DFT results

monoclinic Cd1 O5 Si1 Sn1 [C2/c, no. 15] (at 16 GPa) was studied in HSE06, where its minimum optical phonon frequency ω_min at the Γ point (imaginary modes negative) equals 19.64 cm^-1.